DFT results

Pd8CuP2 [No. 12] by r2SCAN -> mean Bader atomic volume of palladium 15.7 Å^3, mean Bader atomic volume of copper 12.2 Å^3, mean Bader atomic volume of phosphorus 11.6 Å^3
alpha-iron tetraphosphide [No. 14] by r2SCAN -> hole effective mass at 21° from the c axis 0.73 m_0, hole effective mass along [010] 1.6 m_0, mh at 21° to the (100) plane normal 2.8 m_0
TmYO2(CN2) [P3m1] by HSE06 (remark: 4f levels left out) -> computed lowest direct bandgap 5.24 eV
ZrTi2Ru [No. 71] by r2SCAN -> K0 141 GPa